ordered MgTe0.5S0.5 (I-42d, tetragonal) | G0W0 with spin-orbit coupling | calculated band gap Eg 4.17 eV
TlMoBr4 (P21/c, monoclinic) | hybrid DFT (HSE06) | calculated band gap Eg 3.12 eV
TlSnAs2 (R-3m, rhombohedral) | DFT (r2SCAN) | calculated band gap Eg 0.00 eV
MgTe (Fm-3m) | r2SCANh | calculated band gap Eg 1.43 eV [experiment: MgTe (phase not stated): band gap = 3.6 eV]
Ba9Cd4Sb8Te (Imm2, orthorhombic) | hybrid DFT (HSE06) | calculated band gap Eg 1.08 eV
InSbS (Pnma) | hybrid DFT (HSE06) | calculated band gap Eg 1.73 eV
YP3N6 (Fdd2, orthorhombic) | hybrid DFT (HSE06) | calculated band gap Eg 4.62 eV
Zr2Ti6Tc (P-31m) | DFT (r2SCAN) | calculated band gap Eg 0.00 eV
RbCu3Sc2Te5 (Cmcm, orthorhombic) | hybrid DFT (HSE06) | calculated band gap Eg 1.07 eV
cesium lead fluoride (P4mm, tetragonal) | hybrid DFT (HSE06) | calculated band gap Eg 4.40 eV
CuAgAsP3 (P21/c, monoclinic) | hybrid DFT (HSE06) | calculated band gap Eg 1.00 eV
β-arsenic telluride (R-3m, rhombohedral) | hybrid DFT (HSE06) | calculated band gap Eg 0.55 eV [experiment: As2Te3 (monoclinic, C2/m): band gap = 1.0 eV (0 K)]
YBiTe (I4/mmm, tetragonal) | r2SCAN+rVV10 | calculated band gap Eg 0.00 eV
ScZrN2 (I41/amd, tetragonal) | DFT (r2SCAN) | calculated band gap Eg 0.00 eV
Y3ONS2 (R3m) | hybrid DFT (HSE06) | calculated band gap Eg 2.22 eV
CsGeSe2 (C2/m, monoclinic) | hybrid DFT (HSE06) | calculated band gap Eg 2.14 eV